First-principles data

Calculations on Cu15Sb4BS20 [I-4] with DFT-r2SCAN yield a magnetization M of 0.00 μB/atom.
With DFT-r2SCAN, we obtain for TaCsP2 [C2/c] a magnetization M of 0.00 μB/atom.
With DFT-r2SCAN, we obtain for Mg2Ti5N8 [C2/m] a magnetization M of 0.00 μB/atom.
With r2SCAN+rVV10, we obtain for Nb2CSe2 [R-3m] a magnetization M of 0.00 μB/atom.
With DFT-r2SCAN, we obtain for Hf6LaCa2N9 [P-31m] a magnetization M of 0.00 μB/atom.
With DFT-r2SCAN, we obtain for Na4B3C21 [Amm2] a magnetization M of 0.00 μB/atom.
Calculations on La3Ge5 [P-62m] with DFT-r2SCAN yield a magnetization M of 0.00 μB/atom.
With DFT-r2SCAN, we obtain for Nb2Hf4KN9 [C2/m] a magnetization M of 0.00 μB/atom.
With r2SCAN+U, we obtain for Cr2TiO5 [P-1] a magnetization M of 0.00 μB/atom.
With DFT-r2SCAN, we obtain for CoSc6Sb2 [P-62m] a magnetization M of 0.37 μB/atom.
With DFT-HSE06, we obtain for LiGeS2 [Pbam] a magnetization M of 0.00 μB/atom.
Calculations on Pt16Ni16Ge6Si24BAs [P1] with DFT-r2SCAN yield a magnetization M of 0.00 μB/atom.
Calculations on PaSr2N3 [Fddd] with DFT-r2SCAN yield a magnetization M of 0.00 μB/atom.
Calculations on BeFe4As2 [I4/mcm] with DFT-r2SCAN yield a magnetization M of 1.38 μB/atom.
With DFT-PBEsol, we obtain for Rh6Ca2B [Fm-3m] a magnetization M of 0.00 μB/atom.
With r2SCAN+U, we obtain for NiMgSi2O6 [P21/c] a magnetization M of 0.00 μB/atom.
Calculations on Se5S [C2] with DFT-r2SCAN yield a magnetization M of 0.00 μB/atom.
With DFT-r2SCAN, we obtain for Nb4Ti4Ba6O19 [Cm] a magnetization M of 0.00 μB/atom.
Calculations on GaAl3O6 [R3] with r2SCAN+rVV10 yield a magnetization M of 0.00 μB/atom.
Calculations on CdMgSrP2 [P21/m] with DFT-r2SCAN yield a magnetization M of 0.00 μB/atom.
With DFT-r2SCAN, we obtain for Ni2Cr [C2/m] a magnetization M of 0.24 μB/atom.
With DFT-r2SCAN, we obtain for NiAs-type TiSb [P63/mmc] (remark: the magnetic order is undecided) a magnetization M of 0.00 μB/atom.
Calculations on In4HgMgSe8 [P-4] with r2SCAN+rVV10 yield a magnetization M of 0.00 μB/atom.
With DFT-r2SCAN, we obtain for Ta6Li5Se12 [Cm] (remark: the magnetic order is undecided) a magnetization M of 0.04 μB/atom.